Simulation summary

Within r2SCAN+rVV10, a bilayer of PtSSe (Se-Pt-S from the bottom) on GaS midway between AbbA BcA and AbbA CaB stacking (stacking written from the bottom layer up, anion sites capitalized, lattice mismatch fully accommodated by strain) (remark: not checked against measurements) is found to have a total energy with respect to AbbA BcA stacking of 11.48 meV per unit cell, a vdW gap d_vdW (atomic plane to atomic plane) of 3.318 Å and an electrostatic potential offset between vacuum plateaus (top minus bottom) of -819.4 mV.